First-principles data

Task: estimate the PBEsol result for tetragonal VNb2TaO10 in P-4, no. 81.
Answer: formation energy per atom -2.6 eV atom⁻¹

Q: What does PBE give for rhombohedral Ni2PtTeO6 in R3, no. 146 (remark: doubtful)?
A: The formation energy per atom is -0.6 eV atom⁻¹.